Computed values

We ran PBE0-D3(BJ)//ωB97X-D3(BJ) on the gas-phase dissociative electron attachment e⁻ + Zr(OMe)4(OMe2) → Zr(OMe)3(OMe2) + OCH3⁻ (remark: not checked against measurements) and found that its thermochemical threshold energy at 0 K is 3.24 eV.
We ran PBE0-D3(BJ)//ωB97X-D3(BJ) on the gas-phase dissociative ionization e⁻ + Y(vinyl)3 → Y(vinyl)2⁺ + C2H3 + 2 e⁻ (remark: not checked against measurements) and found that its thermochemical threshold energy at 0 K is 8.66 eV.
When the gas-phase dipolar dissociation e⁻ + Mn(CF$_3$)(CO)$_5$ → Mn(CF$_3$)(CO)$_4$⁻ + CO⁺ + e⁻ is calculated with B2GP-PLYP-D3(BJ)//ωB97X-D3(BJ) (remark: not checked against measurements), the thermochemical threshold energy at 0 K is 12.75 eV.
We ran r2SCAN-D4//ωB97X-D3(BJ) on the gas-phase dissociative electron attachment e⁻ + Pt(MeCp)Me2(NH2) → PtMe2(NH2) + MeCp⁻ (remark: not checked against measurements) and found that its thermochemical threshold energy at 0 K is 0.85 eV.
When the gas-phase dissociative ionization e⁻ + Ti(SiH3)(NMe2)3 → Ti(SiH3)(NMe2)2⁺ (rearranged) + NMe2 + 2 e⁻ is calculated with PBE0-D3(BJ)//ωB97X-D3(BJ) (remark: not checked against measurements; a ground state's spin is unsure), the thermochemical threshold energy at 0 K is 9.56 eV.
When the tert-butyl-cation-forming dissociative ionization of gas-phase Sc(tBu)Cl$_2$, e⁻ + Sc(tBu)Cl$_2$ → ScCl$_2$ + [C(CH3)3]⁺ + 2 e⁻ is calculated with B2GP-PLYP-D3(BJ)//ωB97X-D3(BJ) (remark: not checked against measurements), the thermochemical threshold energy at 0 K is 9.51 eV.
When the gas-phase dissociative ionization e⁻ + RhCp(CO)(thf) → RhCp(thf) + CO⁺ + 2 e⁻ (thf: tetrahydrofuran) is calculated with ωB97M-V//ωB97X-D3(BJ) (remark: not checked against measurements), the thermochemical threshold energy at 0 K is 16.13 eV.
When the gas-phase ion-pair formation e⁻ + WCl5(OSiMe3) → WCl4(OSiMe3)⁺ + Cl⁻ + e⁻ is calculated with r2SCAN-D4//ωB97X-D3(BJ) (remark: not checked against measurements), the thermochemical threshold energy at 0 K is 6.51 eV.
When the gas-phase dissociative ionization e⁻ + AsMe2(NEt2) → AsMe2⁺ + NEt2 + 2 e⁻ is calculated with PBE0-D3(BJ)//ωB97X-D3(BJ) (remark: not checked against measurements), the thermochemical threshold energy at 0 K is 10.11 eV.
We ran ωB97M-V//ωB97X-D3(BJ) on the gas-phase dissociative electron attachment e⁻ + LaCl2(OSiMe3) → LaCl2 + OSiMe3⁻ (remark: not checked against measurements) and found that its thermochemical threshold energy at 0 K is 2.92 eV.
When the gas-phase dissociative electron attachment e⁻ + P(OH)(OiPr)2 → P(OiPr)2 + OH⁻ is calculated with B2GP-PLYP-D3(BJ)//ωB97X-D3(BJ) (remark: not checked against measurements), the thermochemical threshold energy at 0 K is 2.64 eV.
When the gas-phase dissociative electron attachment e⁻ + Sc(NH2)(OiPr)2 → Sc(NH2)(OiPr)⁻ + OiPr is calculated with PBE0-D3(BJ)//ωB97X-D3(BJ) (remark: not checked against measurements), the thermochemical threshold energy at 0 K is 4.32 eV.
We ran ωB97M-V//ωB97X-D3(BJ) on the gas-phase dissociative ionization e⁻ + Mo(CO)5(SMe2) → Mo(CO)5 + Me2S⁺ + 2 e⁻ (remark: not checked against measurements) and found that its thermochemical threshold energy at 0 K is 9.89 eV.
When the gas-phase dissociative electron attachment e⁻ + GaCl2(hmds) → GaCl(hmds) + Cl⁻ (hmds: bis(trimethylsilyl)amido) is calculated with PBE0-D3(BJ)//ωB97X-D3(BJ) (remark: not checked against measurements), the thermochemical threshold energy at 0 K is 0.75 eV.
When the gas-phase dissociative ionization e⁻ + Ta(NEt)I3 → TaI3⁺ + NEt + 2 e⁻ is calculated with CCSD(T)//ωB97X-D3(BJ) (remark: not checked against measurements), the thermochemical threshold energy at 0 K is 13.40 eV.
We ran CCSD(T)//ωB97X-D3(BJ) on the gas-phase dissociative ionization e⁻ + Zr(iPr)Cl3 → Zr(iPr)Cl2⁺ + Cl + 2 e⁻ (remark: not checked against measurements) and found that its thermochemical threshold energy at 0 K is 11.66 eV.
When the EI fragmentation Co(CO)$_2$(NO)(OH$_2$) + e⁻ → [H$_2$O]⁺ + Co(CO)$_2$(NO) + 2e⁻ (gas phase) is calculated with CCSD(T)//ωB97X-D3(BJ) (remark: not checked against measurements; some of this molecule's thresholds have a large triples correction), the thermochemical threshold energy at 0 K is 13.16 eV.
We ran B2GP-PLYP-D3(BJ)//ωB97X-D3(BJ) on the gas-phase dissociative ionization e⁻ + Co(CO)(NO)(py) → Co(CO)(py) + NO⁺ + 2 e⁻ (py: pyridine) (remark: not checked against measurements; spin-contaminated; an electronic state is unsure) and found that its thermochemical threshold energy at 0 K is 10.81 eV.
When the gas-phase dissociative electron attachment e⁻ + LaH(NEtMe)2 → LaH(NEtMe)⁻ + NEtMe is calculated with B2GP-PLYP-D3(BJ)//ωB97X-D3(BJ) (remark: not checked against measurements), the thermochemical threshold energy at 0 K is 2.96 eV.
We ran r2SCAN-D4//ωB97X-D3(BJ) on the gas-phase dissociative ionization e⁻ + TiCl3(Me-amd) → TiCl2(Me-amd) + Cl⁺ + 2 e⁻ (Me-amd: N,N'-dimethylacetamidinato) (remark: not checked against measurements) and found that its thermochemical threshold energy at 0 K is 16.73 eV.
When the gas-phase dissociative ionization e⁻ + Si(NMe2)2(OH) → Si(NMe2)(OH) + NMe2⁺ (rearranged) + 2 e⁻ is calculated with PBE0-D3(BJ)//ωB97X-D3(BJ) (remark: not checked against measurements), the thermochemical threshold energy at 0 K is 7.79 eV.
When the gas-phase dissociative ionization e⁻ + Ti(OMe)4(AsH3) → Ti(OMe)4 + AsH3⁺ + 2 e⁻ is calculated with ωB97M-V//ωB97X-D3(BJ) (remark: not checked against measurements), the thermochemical threshold energy at 0 K is 9.83 eV.
We ran CCSD(T)//ωB97X-D3(BJ) on the gas-phase dissociative electron attachment e⁻ + SeCl(NiPr2) → Se(NiPr2) + Cl⁻ (remark: not checked against measurements) and found that its thermochemical threshold energy at 0 K is -1.03 eV.
We ran CCSD(T)//ωB97X-D3(BJ) on the gas-phase dissociative ionization e⁻ + SeCl(NHtBu) → Se(NHtBu) + Cl⁺ + 2 e⁻ (remark: not checked against measurements) and found that its thermochemical threshold energy at 0 K is 15.43 eV.
When the gas-phase ion-pair formation e⁻ + GaCl3(NCMe) → GaCl2(NCMe)⁺ + Cl⁻ + e⁻ (NCMe: acetonitrile) is calculated with CCSD(T)//ωB97X-D3(BJ) (remark: not checked against measurements), the thermochemical threshold energy at 0 K is 7.26 eV.
When the gas-phase dissociative electron attachment e⁻ + Mg(OH)(hfac) → Mg(hfac)⁻ + OH (hfac: hexafluoroacetylacetonato) is calculated with B2GP-PLYP-D3(BJ)//ωB97X-D3(BJ) (remark: not checked against measurements; a ground state's spin is unsure), the thermochemical threshold energy at 0 K is 3.09 eV.
When the gas-phase dissociative ionization e⁻ + PCl2(OtBu) → PCl2 + OtBu⁺ (rearranged) + 2 e⁻ is calculated with CCSD(T)//ωB97X-D3(BJ) (remark: not checked against measurements), the thermochemical threshold energy at 0 K is 9.68 eV.
When the gas-phase dissociative ionization e⁻ + MoCp(OH)2 → MoCp(OH)⁺ + OH + 2 e⁻ is calculated with CCSD(T)//ωB97X-D3(BJ) (remark: not checked against measurements; a ground state's spin is unsure), the thermochemical threshold energy at 0 K is 9.92 eV.
When the gas-phase dissociative electron attachment e⁻ + Cr(acac) → Cr + acac⁻ (acac: acetylacetonato) is calculated with CCSD(T)//ωB97X-D3(BJ) (remark: not checked against measurements), the thermochemical threshold energy at 0 K is 0.89 eV.
When the gas-phase dissociative ionization e⁻ + SbMe2(NiPr2) → SbMe2 + NiPr2⁺ (rearranged) + 2 e⁻ is calculated with B2GP-PLYP-D3(BJ)//ωB97X-D3(BJ) (remark: not checked against measurements), the thermochemical threshold energy at 0 K is 6.81 eV.
When the electron-impact dissociative ionization of Ta(vinyl)Cl$_4$ vapor to neutral TaCl$_4$ plus C$_2$H$_3$⁺ and 2 e⁻ is calculated with CCSD(T)//ωB97X-D3(BJ) (remark: not checked against measurements), the thermochemical threshold energy at 0 K is 11.36 eV.
We ran ωB97M-V//ωB97X-D3(BJ) on the gas-phase dissociative ionization e⁻ + Cu(acac)(PMe3) → Cu(acac)⁺ + PMe3 + 2 e⁻ (acac: acetylacetonato) (remark: not checked against measurements; the double hybrid and the other functionals disagree) and found that its thermochemical threshold energy at 0 K is 9.47 eV.